crystal  space group  case  functional  remark  result
Ag(110) substrate with a pseudomorphic Nb coating  -  -  PBEsol  the same calculation in r2SCAN+rVV10 missed its lab check on wetting  energy per atom to add ML 1, referenced to strain-free bulk metal (negative if wetting) 1.97 eV; energy per atom to add ML 2, referenced to strain-free bulk metal -0.20 eV; energy per atom to add ML 3, referenced to strain-free bulk metal 0.03 eV; excess surface energy of the monolayer-covered substrate over the bare substrate, bulk-metal reference 2.71 J/m2; burial energy per atom of the first monolayer, below the substrate's top layer -0.84 eV
amorphous Ga2O3  -  Ga atom (bonded to 4 O; to 5 O without the defect; 2.23 Å from the defect) at interstitial H (charge +1; as a hydroxyl; nearest metals Ga at 2.2 Å, Ga at 2.3 Å, Ga at 2.6 Å, Ga at 2.9 Å and Ga at 2.9 Å)  HSE06 on r2SCAN geometries  such values missed their lab check; a learned potential made the glass; includes a lasting rearrangement of the glass  ⁷¹Ga quadrupolar coupling constant C_Q -20.7 MHz
indium zinc oxide (amorphous, 1 In per 5 Zn)  -  Zn atom (bonded to 3 O and 1 H; to 4 O without the defect; 1.67 Å from the defect) at interstitial H (charge -1; as H on metal; nearest metals Zn at 1.7 Å, Zn at 1.7 Å, In at 2.7 Å, In at 3.0 Å and Zn at 3.0 Å)  LAK on r2SCAN geometries  such values missed their lab check; a learned potential made the glass; usually not the lowest form at this charge  ⁶⁷Zn quadrupole coupling C_Q (eQV_zz/h) 14.0 MHz
titanium disilicide  Fddd  Ti lattice sites left vacant at random, concentration 19% on the titanium sublattice, 6.2 per 100 sites overall  r2SCAN on PBEsol geometries  -  DOS at E_F 0.40 states/(eV atom)
isolated Re atom on a suspended pristine 1H-WS2 monolayer  -  -  rev-vdW-DF2 on r2SCAN+rVV10 geometries  the same calculation in r2SCAN+rVV10 missed its lab check; a second code binds it more weakly; a lower state that displaces an atom of the sheet isn't counted  E_bind at the most favourable binding site, free-atom reference, positive when bound 1.65 eV
AlI/Mo(111)  -  -  detailed balance with unit sticking on rev-vdW-DF2  this method missed its lab check on binding energies  log10 k_des (s⁻¹) at 200 °C -23.8; log10 k_des (s⁻¹) at 300 °C -16.8; log10 k_des (s⁻¹) at 400 °C -12.0
interstitial F at the Σ11 (113)[1-10] symmetric tilt grain boundary in fluorite CoSi2  -  area per solute atom of 0.94 nm²  RPBE  not checked against measurements; the fracture surfaces are metastable  change in ideal work of separation per segregant atom, Rice-Wang thermodynamic model, segregant at its most favourable site on either fracture surface (negative if embrittling) -2.07 eV
nitrogen-containing SiO2 on the (110) surface of silicon  -  Si dangling bond (backed by three O) (charge +1; 5.7 Å into the amorphous SiO2 from the interface; nearest its centre are Si at 0.0 Å, O at 1.5 Å and O at 1.5 Å) in a stack  PBEsol on HSE06 geometries  atoms' shifts narrowly missed their lab check; one small model of the interface  defect-induced ΔE_B(O 1s) (initial state, averaged over 3 atoms 3.8 Å from the defect center) 0.77 eV; initial-state Si 2p binding energy shift due to the defect, for a single atom 3.8 Å from the defect centre 0.63 eV; initial-state O 1s binding energy shift due to the defect, for a single atom 3.9 Å from the defect centre 0.77 eV